First-principles data

Crystal & Space group & Functional & Magnitude of the Seebeck coefficient at an electron concentration of 10¹⁸ cm⁻³ in that model [uV/K] & n-type density-of-states effective mass from HSE06 bands [mₑ] \\
\hline
CuPt-ordered Ga2AsP & - & PBEsol, with HSE06's band energies & 230 & 0.17 \\
wurtzite AlN & #186 & PBEsol, with HSE06's band energies & 320 & 0.31 \\